Simulation summary

When interstitial H in loosely packed, low-density amorphous InGaZnO$_{4}$ (4.75 g/cm³) (E$_{F}$ at CBM, ½H$_{2}$ as reference state, 168-atom structure no. 5) is calculated with HSE06 (relaxed in HSE06) (remark: a learned potential made the glass; the activation energy is too high, to judge by measurements), the lowest formation energy plus long-range migration barrier (charge +1) is 0.78 eV.